Q: What does r²SCANh give for monoclinic Mn4O5(OH)3 [Cm, monoclinic]?
A: The calculated smallest direct gap is 2.01 eV, the theoretical density is 4.57 g cm⁻³ and the signed distance to the hull of all other phases (positive above) is 27 meV per atom.